When a (100)-oriented surface of Rh3RuHf4 in No. 139 (6.8 Å film) is calculated with PBEsol, the near-Fermi-level density of states (DOS, window half-width ≈ 0.2 eV) is 0.741 states/eV per atom.

We ran r2SCAN+SOC on a (100)-oriented surface of Pd3Ir in No. 139 (7.8 Å film) and found that its near-Fermi-level density of states (DOS, window half-width ≈ 0.2 eV) is 1.328 states/eV per atom.